Simulation summary

formula, space group, system, method, remark, result
cubic Zn₄SeS₃, No. 215, "Gd(Zn), chemically ordered alloy", DD-RSH-CAM, -, distance between Gd and its nearest neighbor S in the +1 charge state 2.60 angstrom; off-center displacement of Gd (charge state +1) 0.10 angstrom; distance between Gd and its nearest neighbor S in the -1 charge state 2.60 angstrom; off-center displacement of Gd (charge state -1) 0.27 angstrom
homogeneous gas-phase silylation step SiH₃N(CH₃)₂ + Si₂Cl₆ → CH₃N(CH₃)SiH₂SiCl₃ + SiHCl₃, -, -, ωB97M-V//ωB97X-D3(BJ), not checked against measurements, 298 K activation enthalpy for the singlet channel measured from the separated-reactant asymptote 200.1 kJ mol⁻¹
the aqueous cleavage of the Si-Ge bond of SiH2(GeH3)-GeH3 (a cluster model of SiGe) by water, -, "1 further explicit water, in pure water, direct path with no adduct", ωB97M-V/SMD//B3LYP-D4, this method missed its lab check, "G_rel of the reactant complex (RC) at 25 °C, with the infinitely separated reactants set to zero 21.5 kJ mol⁻¹; ΔG‡ relative to separated reactants (Si-O forming, Si-Ge breaking, H transfer, 25 °C) 142.5 kJ mol⁻¹; ΔG_PC relative to isolated reactants (T = 25 °C) -33.2 kJ mol⁻¹"
amorphous indium-gallium oxide (1:5 In:Ga), -, "Ga atom (bonded to 4 O; 3.91 Å from the defect) at an O vacancy (charge 0; the missing O was bonded to 3 Ga; nearest metals Ga at 1.9 Å, Ga at 2.2 Å, Ga at 2.4 Å, Ga at 2.6 Å and Ga at 3.9 Å)", r2SCAN, such values missed their lab check; a learned potential made the glass, ⁷¹Ga quadrupole coupling constant (C_Q) 22.9 MHz; η (EFG) 0.65
amorphous In-Zn oxide (In:Zn = 5:1), -, "O atom (neighbours Zn at 2.00 Å (which has 5 O), Zn at 2.02 Å (4 O), Zn at 2.16 Å (5 O), In at 2.18 Å (5 O); 2.75 Å from the defect) at an O vacancy (charge 0; the missing O was bonded to 3 In; nearest metals In at 1.8 Å, In at 1.9 Å, In at 2.2 Å, Zn at 3.4 Å and Zn at 3.5 Å)", LAK on r2SCAN geometries, "such values missed their lab check; a learned potential made the glass; it may ionize in a larger cell; includes a lasting rearrangement of the glass; the sign means little, as η is near 1", C_Q(¹⁷O) -2.01 MHz; η (EFG) 0.90
bixbyite indium(III) oxide, No. 206, "C(O)–Ga(In) center, charge +3, spin 1/2, on the In site with 6 O at a mean 2.19 Å, about C1 symmetry, nucleus: In with 5 O at 2.06 to 2.17 Å, 3.53 Å from the atom with the most spin", r2SCAN on HSE06 geometries, probably depends on the cell's size, e²Qq/h of ¹¹⁵In 65.2 MHz; spin-up minus spin-down electron count in the atom's Voronoi cell 0.045 electrons
Mn adatom on Os(0001), -, -, transition-state theory on PBEsol with r2SCAN+rVV10's prefactor, the same calculation in r2SCAN+rVV10 missed its lab check on barriers, hop frequency per pathway in the easiest direction at 25 °C 1e+08 s⁻¹; hop frequency per pathway in the easiest direction at 100 °C 7.8e+08 s⁻¹; hop frequency per pathway in the easiest direction at 250 °C 7.9e+09 s⁻¹; hop frequency per pathway in the easiest direction at 400 °C 2.9e+10 s⁻¹
Si(001)–Al₂O₃ interface, -, O atom (bonded to 2 Al at 1.69 to 1.71 Å with an angle of 121°; 3.2 Å from the defect's centre; 2.4 Å into the amorphous Al2O3 from the interface) at a Si dangling bond (backed by two Si and one O) (charge 0; spin moment 1 μB; 0.6 Å into the Si from the interface) in a stack, PBEsol ΔSCF on HSE06 geometries, atoms' shifts narrowly missed their lab check; one small model of the interface; the mean of any spin-split line, O 1s XPS peak shift toward higher binding energy from the average position inside the amorphous Al₂O₃ before the defect is introduced -1.22 eV
borophosphosilicate glass with a 3:2:14 molar ratio of boron to phosphorus to silicon (model composition Si₂₈B₆P₄O₇₅), -, "reaction Si-O + H2S → Si-SH + H-O of one molecule with one Si-O bond, breaking one 1.6 Å bond picked to give a low-energy product, where the target Si has 4 bonds to O and the outgoing O has 1 to B and 1 to Si, meeting at 140°", r2SCAN on r2SCAN+rVV10 geometries, "barely checked against measurements; the glass is a bond-switching model; probably about 0.2 eV too low, to judge by coupled cluster on molecules", TS energy (relative to the isolated molecule and bare glass) 2.36 eV; ΔE‡ relative to the molecule's lowest minimum beside the bond 2.42 eV
rutile titanium dioxide, No. 136, "Fe(Ti), net spin moment: 3 μB for charge +1, 4 μB for charge 0", HSE06 + one-dimensional multiphonon theory, "one charge is never the lowest (negative U); the spin is unsure; a lower electronic state was found; depends on the cell's size; from an extrapolated curve; other routes probably dominate; such values missed their lab check badly, and real capture can be far faster", "electron-capture cross section of the +1 charge state at room temperature, direct multiphonon process 3.5e-22 cm²; electron-capture cross section of the +1 charge state at 150 K, direct multiphonon process 3.2e-23 cm²; electron-capture cross section of the +1 charge state at 450 K, direct multiphonon process 3.1e-21 cm²; direct multiphonon rate coefficient for electron capture at room temperature into the defect with initial charge q = +1 4.3e-15 cm³/s; E_a of the electron capture cross section around 300 K, defect initially in charge state +1 0.13 eV"
adsorbate-free InAs(110), -, "etch step *InBr2 + Br2(g) → *InBr2-Br + Br (on 1 As), where Br is shared with In (Br2 splitting its Br-Br bond; once the site has reacted with 2 Br2), lateral cell area of 1.57 nm²", r2SCAN+rVV10, not checked against measurements; a higher saddle may lie on the way; a lower path may exist; the saddle covers only a later part of the step; the saddle may be that of another motion, activation energy from the initial state 0.22 eV; E_TS relative to the separated reactants -1.19 eV
"MoS₂ (2H polytype, P63/mmc) containing 3.7×10²⁰ F atoms per cm³ on 1% of its S lattice sites", -, "layered bulk, q = 0 dopants in a periodic supercell, cell fixed at the host r2SCAN+rVV10 lattice, dopant site m, spin-orbit coupling not included", TASK on r2SCAN+rVV10 geometries, "not checked against measurements; another form is close in energy, and other methods may prefer it; the conduction band edge is ill-defined", "doping-induced shift of the lowest sublevel of the split conduction band edge (majority spin) -0.066 eV; share of spectral weight held by the lowest level resulting from the splitting of the majority-spin CBM 20 %; energy change from undoped to doped crystal for the second-lowest majority-spin sublevel of the conduction band minimum -0.022 eV; percentage spectral weight of the second-lowest split CBM level, majority-spin channel 31 %; doping-induced energy shift of the 3rd-lowest sublevel of the split conduction band edge, majority spin 0.023 eV; w_3 of the split conduction band minimum (majority spin) 33 %"
splitting of the silicon model compound SiF₃-SiH(SiH₃)₂ at the Si-Si bond by the OH⁻ anion in water, -, "3 extra explicit H2O, [etchant] = 1 M, associative alternative to the lowest pathway found", ωB97M-V/C-PCM//B3LYP-D4, "this method missed its lab check; rough, as a constrained structure stands in for a saddle", Gibbs free energy of activation ΔG‡ at 25 °C for the greatest climb from the reactants or any previously reached minimum 54.8 kJ mol⁻¹
Si₃N₄ on polar GaN surfaces, -, N atom (bonded to 3 Si at 1.79 to 1.82 Å; 2.3 Å from the defect's centre; 4.8 Å into the amorphous Si3N4 from the interface at the Ga face (0001) of GaN) at an N vacancy (charge +1; 3.7 Å into the amorphous Si3N4 from the interface at the Ga face (0001) of GaN) in a stack, r2SCAN ΔSCF on HSE06 geometries, atoms' shifts narrowly missed their lab check; one small model of the interface; includes a wider rearrangement of the stack; a lower structure may be missing, defect-induced shift in the N 1s binding energy of the same atom 0.56 eV
antipolar Pbca phase of ZrO₂ with Er substituted on 6.25% of the cation sites and 1.56% of the O sites vacant for charge compensation, -, "in-plane lattice fixed to the polar phase's (111) plane at -2% biaxial strain, most stable orientation of this phase, one Zr₃₀Er₂O₆₃ special quasirandom structure", r2SCAN+rVV10, not checked against measurements, relative energy with respect to the ferroelectric Pca2_1 film -11.0 meV per formula unit
PtAl2, Fm-3m, "F trapped at a vacancy of Al, F next to 2 Al, one Pt atom moved from its own site to a site of Al", PBEsol on rescaled r2SCAN geometries, "not checked against measurements; the lowest interstitial has a host atom off its site, which may take a high barrier to reach; in the undisturbed crystal it would dissolve less, bind to vacancies more strongly and perhaps move faster", "ZPE-uncorrected E_bind(F_i–vacancy) with attraction taken as positive 0.44 eV; F–vacancy binding energy (relative to interstitial F, positive for attraction, with r2SCAN ZPE correction) 0.44 eV"